DFT results

BaBrI (#216) was studied in PET-MAD-S 1.6 (machine-learned potential), where its volume per atom equals 43.2 Å³ per atom.